Calculated properties

formula, space group, functional, cell volume per atom [Å^3/atom]
Zn2NCl, Pna2_1, r2SCAN, 17
gallium aluminum nitride GaAl2N3, Cm, r2SCAN+rVV10, 11